Simulation summary

Compound & Space group & Case & Functional & Remark & Result \\
\hline
orthorhombic InPS4Zn & #74 & - & r²SCAN & - & hole eff. mass (directional harmonic avg.) 0.686 m₀ \\
SrLaNaSSe2 & Cmcm & - & vdW-DF-C09 & - & conduction-band effective mass 0.57 m₀ \\
cubic HfMgPtZn & #216 & at 10 GPa & PBEsol+SOC & - & lowest zone-centre optic mode frequency (negative when imaginary) 117.0 cm-1 \\
cubic Ni2Ti & #227 & - & PBEsol+DMFT & - & maximum dynamically screened moment of a d shell in the paramagnetic state 0.271 μB; max. d-shell μ_inst 1.656 μB; QP mass enhancement 1.341 \\
η-AuSn4 & #68 & +0.8% uniaxial strain along [001] & MACE-MPA-0 (machine-learned potential) & - & lowest zone-centre optic mode frequency (negative when imaginary) 14.58 cm-1 \\
K2Ag2SeTe & P-6m2 & - & PET-OMAD-S (machine-learned potential) & - & formation energy -0.61 eV/atom \\
rhombohedral HfNaS2 & #166 & - & LDA (VWN) & - & density of states N(E) averaged over approximately E_F ± 0.2 eV 0.349 states/eV per atom; average electron speed at the Fermi level 5.858 10⁵ m/s \\
HT-TiPtGe & Pnma & - & PBEsol & - & elastic Debye temperature θ_D 360.6 K \\
GaAl3N3Sb & Cm & - & HSE06 & - & formation energy -0.49 eV/atom \\
monoclinic Au2F8LiNa & #12 & +3.6% biaxial strain in the (001) plane & WC & - & theoretical energy band gap 1.66 eV \\
rhombohedral ordered Mg0.2Cd0.8S & #160 & -3.6% biaxial strain in the (11-20) plane & r²SCAN & - & energy relative to the unstrained structure 17.29 meV atom⁻¹; mean in-plane stress (negative in compression) -3.017 GPa \\
orthorhombic GeLu3Se2 & #71 & - & PET-OMAD-S (machine-learned potential) & without LO-TO splitting & highest phonon wavenumber at q = 0 (without LO–TO splitting) 183 cm-1 \\
Ga4NP2Sb & P3m1 & - & r²SCAN & - & density of states N(E) averaged over approximately E_F ± 0.2 eV 0.093 states/eV per atom \\
tetragonal AsPZr & #129 & - & PBEsol & without LO-TO splitting & highest phonon wavenumber at q = 0 (without LO–TO splitting) 326 cm-1 \\
tetragonal As3Ga6P2Sb & #115 & +1% biaxial strain in the (001) plane & HSE06 & without LO-TO splitting & highest phonon wavenumber at q = 0 (without LO–TO splitting) 358 cm-1 \\
rhombohedral C3Nb2W2 & #160 & - & PBEsol & - & density of states N(E) averaged over approximately E_F ± 0.2 eV 0.429 states/eV per atom \\